Formula & System & Method & Remark & Segregation energy from a substitutional site in bulk Mo (negative if bound) (most stable site) [eV] \\
\hline
Zr at the Σ5 (310)[001] symmetric tilt grain boundary in bcc Mo & one solute atom per 0.78 nm² & RPBE & the same calculation in r2SCAN missed its lab check & -0.43 \\